Simulation summary

Crystal, Symmetry, Method, Remark, Result
Ti4N5, No. 87, r2SCAN meta-GGA, -, density 4.74 g/cm³; energy above competing phases 43 meV/atom; cohesive energy 6.47 eV/atom; states at Fermi level 0.22 per eV per atom
P-3m1 Er2O2Se(01-11) on R3m InSe(0001), -, r²SCAN+rVV10 with HSE06 band edges, 4f levels left out, valence offset (film less substrate) 0.485 eV; conduction offset (film less substrate) 2.34 eV